Computed values

[HSE06 (relaxed in HSE06)] one added water molecule (whole or as two hydroxyls) in amorphous In-Zn oxide (In:Zn = 1:5), averaged over void-adjacent sites (remark: a learned potential made the glass; not checked against measurements, and a related check on crystals missed): dissociation energy ΔE_diss (intact molecule → two hydroxyls) = -0.92 eV
[LAK] β-Ta2H, relaxed using the r2SCAN functional, a the shortest axis and c the longest: G/A (ballistic) across (111) = 0.807 ×10¹⁵ S/m²